Simulation summary

hybrid DFT (HSE06) predicts that Co2NiSn [P4/mmm] has a density of states within about 0.2 eV of the Fermi level of 0.331 states/eV per atom, a spin polarisation near the Fermi level of 1.82 % and a largest spin moment on one atom of 1.823 μB. MS-B86bl gives Li7Pt [Fm-3m, #225] (ε_biax = +1% in the (001) plane) a volume of 15.7 Å³ per atom. HISS gives ordered Mg0.5Cd0.5Se [P4/mmm, #123] a bulk modulus of 71 GPa. hybrid DFT (HSE06) predicts that Sc5RbTe8 [C2/m, #12] (+2% axial strain in the [100] direction) has a calculated smallest direct gap of 1.290 eV. DFT (r2SCAN) predicts that Ba2AlTaO6 (barium aluminum tantalate) [Fm-3m, #225] has a mean electron mass of 0.92 electron masses. DFT-PBEsol predicts that MnFeCoNi [Pmm2] (on the lattice of MnFePtNi) has a density of states within about 0.4 eV of the Fermi level of 1.454 states/eV per atom, a spin polarisation near the Fermi level of -15.32 % and a largest spin moment on one atom of 2.995 μB. GAM predicts that Na2AgBiS4 [P2] (remark: doubtful: it includes the strain energy of another functional's geometry) has an energy of formation of -0.32 eV per atom. r2SCAN+rVV10 predicts that Al2Ag6Ni3Ir [P3m1, #156] has a volume of 14.6 Å³ per atom.